Computed values

## Sc3Se (space group Pnma)
r2SCAN meta-GGA results
lattice parameter along the a axis: 6.588 Å
unit-cell edge length b: 8.769 Å
c-axis length: 6.036 Å

## Sr$_{2}$Pd$_{3}$AsP$_{2}$ (space group Immm)
r2SCAN meta-GGA results
lattice parameter along the a axis: 4.238 Å
unit-cell edge length b: 4.289 Å
c-axis length: 34.79 Å

## Zr6PdSn2 (space group P31m)
r2SCAN meta-GGA results
lattice parameter along the a axis: 8.015 Å
c-axis length: 3.574 Å

## ScIrO$_{4}$ (space group P2$_{1}$/c)
r2SCAN meta-GGA results
lattice parameter along the a axis: 7.388 Å
unit-cell edge length b: 5.118 Å
c-axis length: 7.172 Å
ρ: 7.497 g cm⁻³
average nearest-neighbour interatomic distance: 1.958 Å
interaxial angle β in the conventional cell: 100.3 °

## Sn$_{3}$GeSi$_{6}$ (space group Cm), substitutional lead impurity at the tin site (site 1 of 3), substitution level 1/9
r2SCAN meta-GGA results
lattice parameter along the a axis: 13.63 Å
unit-cell edge length b: 4.092 Å
c-axis length: 10.07 Å
average nearest-neighbor distance at the 4-coordinate dopant site: 2.666 Å
relative change in volume per atom: 0.536 %

## WFeIr$_{6}$ (space group P4/mmm), substitutional gold impurity at the iridium site (site 2 of 2), substitution level 1/24
DFT (PBEsol) results
lattice parameter along the a axis: 5.409 Å
c-axis length: 3.833 Å
average nearest-neighbor distance at the 12-coordinate dopant site: 2.742 Å
relative change in volume per atom: 0.620 %

## SrCaAuZn$_{3}$ (space group Cm)
r2SCAN meta-GGA results
lattice parameter along the a axis: 10.65 Å
unit-cell edge length b: 4.636 Å
c-axis length: 7.508 Å
ρ: 6.494 g cm⁻³
average nearest-neighbour interatomic distance: 2.827 Å
avg. distance from Ca to its 16 NNs: 3.412 Å

## ramsdellite-type titanium dioxide, substitutional selenium impurity at the oxygen site (site 1 of 2), substitution level 1/16
r2SCAN meta-GGA results
lattice parameter along the a axis: 9.528 Å
unit-cell edge length b: 2.985 Å
c-axis length: 5.172 Å
average nearest-neighbor distance at the 3-coordinate dopant site: 2.461 Å
relative change in volume per atom: 8.087 %

## Sc$_{5}$Si$_{3}$ (space group P6$_{3}$/mcm), substitutional tantalum impurity at the scandium site (8-fold site), substitution level 1/30
r2SCAN meta-GGA results
lattice parameter along the a axis: 7.874 Å
c-axis length: 5.802 Å
average nearest-neighbor distance at the 8-coordinate dopant site: 2.772 Å
relative change in volume per atom: -0.892 %

## RhNiZn2 (space group Fm-3m)
r2SCAN meta-GGA results
lattice parameter along the a axis: 5.854 Å
ρ: 9.678 g cm⁻³
average nearest-neighbour interatomic distance: 2.535 Å
closest atom–atom distance: 2.535 Å

## Ta$_{2}$Nb$_{6}$AsP$_{7}$ (space group Amm2), substitutional tungsten impurity at the niobium site (site 4 of 4), substitution level 1/12
r2SCAN meta-GGA results
lattice parameter along the a axis: 3.351 Å
unit-cell edge length b: 6.677 Å
c-axis length: 22.89 Å
average nearest-neighbor distance at the 6-coordinate dopant site: 2.529 Å
relative change in volume per atom: -0.766 %

## Sr3Ti2RuO9 (space group Cmmm)
r2SCAN meta-GGA results
lattice parameter along the a axis: 5.531 Å
unit-cell edge length b: 16.60 Å
c-axis length: 3.918 Å